Computed values

* orthorhombic Sc₂RbF₇ (Cmmm, #65): DD-RSH-CAM with spin-orbit coupling calculated bandgap 12.8 eV
* Hg3O(NO3)N (P3m1): r2SCAN+D4 calculated bandgap 1.8 eV